## In3AlAs4 (P-43m), interstitial Fe, an ordered alloy
r²SCAN+rVV10 results
Bader charge of the Fe atom (defect charge +2): 0.71 e
Bader charge of the Fe atom (defect charge +1): 0.41 e

## AlInP2 (P-4m2), Fe_In
r²SCAN results
Bader charge of the Fe atom (defect charge 0): 0.96 e
Bader charge of the Fe atom (defect charge -1): 0.82 e

## Al3GaP4 (P-43m), Fe_Al, an ordered alloy
r²SCAN results
Bader charge of the Fe atom (defect charge 0): 0.95 e
Bader charge of the Fe atom (defect charge -1): 0.81 e

## rutile MgF2 (P42/mnm), interstitial Fe
r²SCAN results
remark: the guest may have taken a host atom's site
Bader charge of the Fe atom (defect charge -1): -0.51 e